When Li4Cu2SbAsS8 (space group No. 1) is calculated with r²SCAN, the mean atomic volume is 20.3 Å³ per atom.
We ran r²SCAN on the (10-10) surface of LaAg3AlTa3O12 (space group R-3c) and found that its γ_surf is 1.09 J m-2.
We ran r2SCAN+rVV10 on vanadium monotelluride (VTe) (space group No. 129) and found that its mass per unit volume is 5.83 g/cc, its energy relative to competing phases is 307 meV per atom and its atomization energy per atom is 4.05 eV/atom.
We ran r²SCAN on thulium hafnate (Tm2Hf2O7) (space group No. 40) and found that its mean atomic volume is 12.5 Å³ per atom.
When K2Nb4Mo2O17 (space group No. 164) is calculated with HSE, the calculated Eg is 3.53 eV.
When RbAgIn2O4 (space group P-3m1) is calculated with r²SCAN, the mass per unit volume is 6.67 g/cc, the energy relative to competing phases is 1 meV per atom and the atomization energy per atom is 3.95 eV/atom.
When PbSn(PO4)2 (space group No. 14) is calculated with HSE, the calculated Eg is 5.76 eV.
We ran r²SCAN on the (10-12) surface of UTaC2 (space group P63/mmc) and found that its work function Φ is 3.54 eV.
When Mg6SbPN2 (space group No. 123) is calculated with r²SCAN, the mean atomic volume is 15.3 Å³ per atom.
We ran r2SCANh on Co4Mn3CrS8 (space group No. 81) and found that its heat of formation is -0.92 eV/atom.
We ran r2SCAN+rVV10 on La6GeTe7 (space group R3) and found that its G is 31 GPa and its elastic modulus is 79 GPa.
When ScPt4 (space group P4/m) is calculated with r²SCAN, the bulk modulus B is 228 GPa.
We ran r²SCAN on Li2Y2Ge3 (space group No. 63) and found that its heat of formation is -0.76 eV/atom.
We ran r²SCAN on Ni3CoO6 (space group No. 7) and found that its bulk modulus B is 242 GPa.
We ran r²SCAN on Ni3Ga2GeSi3 (space group No. 156) and found that its net magnetization is 0.00 μB/atom.
When K2Zn3H8 (space group No. 14) is calculated with r²SCAN, the r2SCAN-calculated ε_inf is 3.06.